We ran HSE06 on r²SCAN+rVV10 geometries on an SnS-type monolayer of SnTe (at -2% strain along the armchair axis with the other axis held, relaxed from a polar start) (remark: not checked against measurements) and found that its calculated band gap is 0.99 eV.
We ran HSE06 on r²SCAN geometries on a Ga atom (bonded to 4 O; 3.80 Å from the defect) at interstitial H (charge -1; as a hydroxyl; nearest metals Ga at 2.4 Å, In at 2.5 Å, Ga at 3.0 Å, In at 3.3 Å and Ga at 3.3 Å) in amorphous oxide with a metal composition of In:Ga:Zn = 1:2:1 (remark: such values missed their lab check; a learned potential made the glass; metals trap two of the electrons, and in HSE06 such forms are almost never as stable as charge +1; includes a lasting rearrangement of the glass; the sign means little, as η is near 1) and found that its ⁷¹Ga NMR quadrupolar coupling parameter C_Q is 17.6 MHz.
When Al on Mg's site next to interstitial H in MgO [Fm-3m] (in its lowest form at each charge) is calculated with DFT-r2SCAN (remark: the pair may not be bound; not checked against measurements), the Ω_rel for q = +2 with EF at the valence-band maximum is 3.1 Å3, the V_rel (q = +2, EF = CBM) is 22.7 Å3, the formation energy shift per percent of tensile biaxial (001) strain, q = +2, at EF = EV is -45 meV/%, the dE_f/dε for uniaxial stress ∥ [110] (ε > 0 in tension, q = +2, EF = E_VBM, min. over orientations) is -43 meV/% and the formation energy change per unit tensile strain under [110] uniaxial stress, highest value over orientations, q = +2, EF at the valence band maximum is 0 meV/%.
We ran r²SCAN+rVV10+SOC on W substitutional at the Hf site of freestanding single-layer 1T-HfSe2 (remark: such values missed their lab check) and found that its trap level Et − Ev (1+/2+) is -0.52 eV, its trap depth Ec − Et (1+/2+) is 1.31 eV, its (+2/+1) charge transition level relative to the vacuum level is -6.24 eV, its trap level Et − Ev (0/1+) is -0.15 eV, its trap depth Ec − Et (0/1+) is 0.93 eV and its (+1/0) charge transition level relative to the vacuum level is -5.87 eV.
We ran LAK on r²SCAN geometries on a Zn atom (bonded to 4 O; 2.73 Å from the defect) at interstitial H (charge +1; as a hydroxyl; nearest metals Ga at 2.4 Å, In at 2.6 Å, In at 2.6 Å, Zn at 2.7 Å and Zn at 2.9 Å) in amorphous In-Ga-Zn oxide (In:Ga:Zn = 1:3:6) (remark: such values missed their lab check; a learned potential made the glass) and found that its zinc-67 quadrupolar coupling C_Q is -19.3 MHz.
When interstitial H inside the layer in free-standing monolayer 1T-PtSe2 is calculated with DFT-HSE06 (remark: not checked against measurements), the binding energy of the free neutral atom to the sheet (positive if bound) is 1.29 eV.
We ran r²SCAN+rVV10 on the reaction ZrCl4 → ZrCl3* + Cl* at a full inhibitor layer of butanethiol (bound by BuSH → C4H9S* + ½ H2; 5.6 per nm²), less one molecule per cell, on clean (100) surface of TiN (slab cell with a surface area of 1.78 nm²) (remark: not checked against measurements; an unconfirmed saddle; the inhibitors move aside, over an unknown barrier; the reference layer relaxed to a lower form) and found that its transition-state energy relative to the separated reactants is 0.72 eV and its ΔETS, inhibited minus uninhibited surface, each at its best site is 3.09 eV.
We ran PBEsol on HSE06 geometries on a La-for-Hf substitution adjacent to a missing O atom in baddeleyite-type HfO2 (charge +2, spin 1/2, on the O site with 3 Hf at a mean 2.08 Å, about C1 symmetry, nucleus: O with 3 Hf at 2.04 to 2.14 Å, 2.77 Å from the atom with the most spin) and found that its ¹⁷O isotropic hyperfine coupling constant is -4.40 MHz, its ¹⁷O axial hyperfine parameter b with A∥ = a + 2b is -10.1 MHz, its oxygen-17 quadrupole coupling constant (QCC) is -0.95 MHz and its Voronoi spin population of the atom is 0.065 electrons.
When the reaction RhCp(CO)2* + H* → Rh(CO)2* + CpH* on Al/Rh-terminated RhAl(110) is calculated with harmonic transition-state theory on rev-vdW-DF2 (remark: this method missed its lab check on barriers; the saddle has no imaginary mode on a rigid slab; the saddle is only one stage's, and another may be higher; the barrier may be too low, as DFT didn't follow the whole path; DFT didn't follow the whole path), the 200 °C forward rate constant per site at unit coverages, log10(k/s⁻¹) is 0.7, the 300 °C forward rate constant per site at unit coverages, log10(k/s⁻¹) is 2.9, the 400 °C forward rate constant per site at unit coverages, log10(k/s⁻¹) is 4.4 and the log10 of the reverse reaction rate per site in s⁻¹ at unit coverages and 300 °C is 0.1.
We ran DFT (LDA) on rutile TiO2 ((101) film at -2% biaxial strain, space group P21/c, the ideal rutile cell's axes, single domain at 0 K and fixed strain) (remark: the same calculation in r2SCAN+rVV10 missed its lab check; functionals disagree over twofold along one direction; undoped rutile TiO2 comes out much too soft) and found that its lowest eigenvalue of ε(0) is 134, its intermediate principal static relative permittivity is 139 and its static dielectric constant κ along the highest-permittivity principal axis is 243.
When the gas-phase dissociation SiF2(OSiH3)⁺ → SiF2 + SiH3O⁺ (rearranged) is calculated with ωB97M-V//ωB97X-D3(BJ) (remark: not checked against measurements), the dissociation energy at 0 K is 1.78 eV.
When gaseous CF3COF (name: trifluoroacetyl fluoride) is calculated with ωB97M-V//ωB97X-D3(BJ) (remark: not checked against measurements), the vertical detachment energy of the anion is 1.85 eV.
When perovskite-phase GdScO3 (coherently strained (001) film, biaxial ε∥ = -2%, P21/m symmetry, referred to pseudocubic axes with b ≥ a) is calculated with DFT-PBEsol (remark: the same calculation in r2SCAN+rVV10 missed its lab check; r2SCAN+rVV10 missed a lab check of how strain shifts anatase's soft mode), the frequency of the a-polarised soft phonon is 171 cm-1, the soft-mode frequency along the b axis is 77 cm-1, the soft-mode wavenumber along c is 91 cm-1, the soft-mode dielectric strength normalised to the sum over all polar phonons (E ∥ a) is 0.21, the b-axis soft-mode contribution normalized to the b-axis ionic dielectric constant is 0.13 and the fractional soft-mode contribution to ε_ion along c is 0.13.
When Rh_ad on Rh/Si-terminated B20-RhSi(100) (unreconstructed surface, lowest-energy termination) is calculated with DFT-r2SCAN (remark: not checked against measurements; a lower path may exist), the Vineyard attempt frequency (along the faster of two perpendicular surface axes) is 120 THz and the magnitude of the saddle's imaginary frequency (along the faster of two perpendicular surface axes) is 3.3 THz.
When In-P scission by HOAc (aqueous, InP modeled as the cluster In(OH)2(H2O)-PH2) (3 additional explicit H₂O, etchant at 1 mol L⁻¹, path starting with binding of the new group at the metal center) is calculated with ωB97M-V/SMD//B3LYP-D4 (remark: this method missed its lab check; includes the metal's uptake of water; the metal may hold too few waters), the ΔGRC relative to isolated reactants (T = 25 °C) is -13.5 kJ mol⁻¹, the Gibbs energy of the first transition state relative to the separated reactants (2 In-O bonds form, 25 °C) is 34.6 kJ/mol, the ΔG(INT1) at 25 °C relative to separated reactants (scissile bond intact, incoming non-water ligand coordinated to the metal) is -44.3 kJ mol⁻¹, the free energy of the second transition state (3 hydrogen transfers) with respect to the isolated reactants at 25 °C is 57.1 kJ mol⁻¹, the relative Gibbs energy ΔG of INT2 (bond uncleaved, incoming non-water group bound to the metal, 25 °C, separated reactants as zero) is -5.9 kJ mol⁻¹ and the Gibbs energy ΔG of the In–O bond-breaking transition state TS3 at 25 °C referenced to infinitely separated reactants is 6.1 kJ mol⁻¹.
When rock salt AlN with Hf on 12.5% of the cation sites and compensating vacancies on 4.17% of the cation sites (stress-free, one quasi-random Al40Hf6N48 cell) is calculated with DFT-PBEsol (remark: not checked against measurements), the a-axis lattice parameter is 4.134 Å.
When the second transition state in the aqueous cleavage of the Ge-Si bond of Ge(OSiH3)3-SiH3 (a cluster model of SiGe under its native oxide) by HF2⁻ (3 further explicit waters, etchant at 1 mol/L, associative path; at this point: Ge-F forms and H transfer) is calculated with B3LYP-D4/C-PCM, the d(Ge–Si) for the bond to the leaving group is 2.388 Å, the imaginary frequency magnitude is 95 cm-1, the length of the forming Ge–F bond is 2.289 Å and the entering group–reaction centre–leaving group angle is 78 deg.
We ran r²SCAN+rVV10 on anatase TiO2 with 1 La for Ti and 1 Ta for Ti in 8 formula units (lowest arrangement found, stress-free, space group P1, the ideal anatase cell's axes a ≤ b) (remark: not checked against measurements; the cell is polar, so this may be a frozen ferroelectric's response; includes local shifts around the defects) and found that its point-charge polarization with formal ionic charges is 6.4 μC cm⁻².
We ran r²SCAN+rVV10 on isolated Cu atom on defective free-standing ML 1T-HfSe2 (one V_Se, upper Se sublayer) (deposited from above, final relaxed position) (remark: this method missed its lab check) and found that its z − z_mid, with z_mid the mid-plane of the sheet is 1.47 Å.
We ran unimolecular rate theory on r²SCAN-D4//PBE0-D3(BJ) on gaseous Al(C2H5)2(EtCp) (10 Pa in 100 Pa of N2) (remark: the same calculation in ωB97M-V missed its lab check on main-group rates) and found that its log10 of the summed rate of all one-step unimolecular decomposition pathways in s⁻¹ at 100 °C is -7.4, its log10 of the summed rate of all one-step unimolecular decomposition pathways in s⁻¹ at 200 °C is -3.1, its log10 of the summed rate of all one-step unimolecular decomposition pathways in s⁻¹ at 300 °C is -0.2, its log10 of the summed rate of all one-step unimolecular decomposition pathways in s⁻¹ at 400 °C is 1.8 and its onset temperature of one-step unimolecular decomposition, criterion k_tot = 0.01 s⁻¹ is 235 °C.
When Pd on Si's site paired with one Si vacancy in Pd2Si [P-62m] is calculated with DFT-r2SCAN (remark: this method missed its lab check on diffusion in compounds; a lower path may exist; may not be converged with the cell's size; the crystal distorts easily, so it may depend on the cell), the in-plane migration energy Em (⊥ c) is 1.81 eV and the Q⊥c (formation plus migration), stoichiometric crystal at 300 °C is 4.79 eV.
We ran DFT-HSE06 on a substitutional Zn impurity adjacent to interstitial Cu in diamond cubic Si [Fd-3m] (charge 0, spin 1/2, about Cs symmetry, nucleus: Si with 4 Si at 2.35 to 2.36 Å, 3.81 Å from the atom with the most spin, mean of 2 alike) (remark: the isotropic part lacks core polarization) and found that its ²⁹Si principal hyperfine coupling constant (smallest in magnitude) is -4.00 MHz, its ²⁹Si hyperfine parameter A2 (principal values ordered by magnitude) is -4.16 MHz and its ²⁹Si HF tensor principal value Aii (largest in magnitude) is -11.5 MHz.
When randomly placed P atoms on Si sites in NiSi [Pnma] (3.1 per 100 lattice sites, or 6% of the Si sites) is calculated with DFT-PBEsol, the density of states at the Fermi level is 0.30 states/(eV atom).
When Cu [Fm-3m] (under a constant hydrostatic pressure of 4 GPa, in tension along [111], other stresses relaxed, stress and strain counted from the hydrostatic state) is calculated with DFT-r2SCAN (remark: not checked against measurements; approximate; only a few wavevectors were tested), the critical true stress σc (elastic instability occurs first) is 21.3 GPa and the nominal tensile strain at the onset of instability is 11.4 %.
When an N vacancy near the interface of Si3N4 on the polar faces of GaN (6.0 Å into the GaN from interface 2, the N face, (000-1), of GaN against Si3N4, at a site bonded to 4 Ga) is calculated with HISS (remark: one site in one model; a metastable level in HSE06; the same calculation in HSE06 missed its lab check), the thermodynamic charge transition level ε(+3/+2) referenced to the GaN valence band maximum is 0.73 eV and the thermodynamic charge transition level ε(+2/+1) referenced to the GaN valence band maximum is 0.70 eV.
When an O atom (bonded to 2 Ga and 1 Zn at 1.79 to 2.37 Å) in a-Ga-Zn-O (cation ratio Ga:Zn = 1:1) (melt-quench model no. 1, without defects) is calculated with HSE06 on r²SCAN geometries (remark: such values missed their lab check; a learned potential made the glass), the oxygen-17 quadrupolar coupling C_Q is 4.25 MHz.
We ran r²SCAN ΔSCF on r²SCAN+rVV10 geometries on a surface Co atom (bonded to H and 9 Co; level with the adsorbate-free surface's top heavy atom; one of 2 alike) beside reacted trisilylamine (split into H8NSi3 (on Co) and H (on Co)) on clean Co(0001) (adsorption density 1.19 nm⁻²) (remark: its lab check passed, but had no case like this; other products may be lower; about the mean of a spin-split line) and found that its Co 2p3/2 chemical shift referenced to the substrate's own Co 2p3/2 line is -0.07 eV, its initial-state contribution to the Co 2p3/2 core-level shift relative to the substrate peak is -0.05 eV and its final-state term of ΔEB(Co 2p3/2) relative to the substrate peak is -0.02 eV.
When [NbO(H2PO4)(OH)2(H2O)2](aq) (distorted octahedral, singlet, ligand bound by 1 phosphoryl O, protonated at phosphoryl O ×2; ligand, in any protonation state: phosphate) is calculated with B3LYP-D4/C-PCM with no outer waters, the distance from the most positive H to its bonded O atom is 0.972 Å, the vibrational ZPE is 308.4 kJ mol⁻¹ and the co-ordination number of the niobium centre is 6.
When the aqueous conversion of [TiO(C2H4NO2)(OH)2(H2O)]⁻ (octahedral, singlet, ligand bound by 1 amine N and 1 carboxyl O) to [Ti(C2H4NO2)(OH)4]⁻ (octahedral, singlet, ligand bound by 1 amine N and 1 carboxyl O) (balanced by liquid water; ligand, in any protonation state: glycinate) is calculated with ωB97M-V/SMD//B3LYP-D4 with 12 explicit outer waters and a learned potential's vibrations (remark: not checked against measurements; unsure by about 10 kJ/mol), the standard Gibbs energy change at 25 °C is 11.0 kJ mol⁻¹.
When splitting of Al(CH3)3* into Al(CH3)2* and CH3* on the (110) face of molybdenum with preadsorbed fluorine at 7.1 × 10¹⁴ cm⁻² (lateral cell area: 1.12 nm²) is calculated with r²SCAN+rVV10//rev-vdW-DF2 (remark: the same calculation in rev-vdW-DF2 missed its lab check on clean surfaces' barriers; the layer rearranges into a higher form than its reference, and a lower one may exist; no saddle, as the path falls straight to the products), the top of the proposed energy profile, referenced to the adsorbed reactant is 0.01 eV and the top of the proposed energy profile, with the gas-phase reactant as the zero of energy is -2.01 eV.
When Cl-doped amorphous In-Zn-O (one Cl_O, In:Zn = 1:2) (oxygen position formerly bound to zinc at 1.92, 1.99 and 2.08 Å and indium at 2.10 Å, Fermi level at the bottom of the conduction band, relative to half a molecule each of Cl2 and O2) is calculated with DFT-HSE06 (remark: a learned potential made the glass; not checked against measurements; one site in one model; the ion has left its site, so it's more like an interstitial near a neutral vacancy; in a larger cell the conduction band may take its electrons), the charged-state formation energy (q = -1) is 4.34 eV.
When TaSi2(10-12) slab with Si termination and an adsorbed layer of Si atoms (lateral cell area: 1.53 nm²) is calculated with rev-vdW-DF2, the work function Φ at 7.9 nm⁻² is 4.83 eV, the adsorbate Bader charge, averaged over the adlayer, at 7.9 adsorbates/nm² is -0.08 e, the work function Φ at 13.8 nm⁻² is 4.75 eV and the adsorbate Bader charge, averaged over the adlayer, at 13.8 adsorbates/nm² is -0.04 e.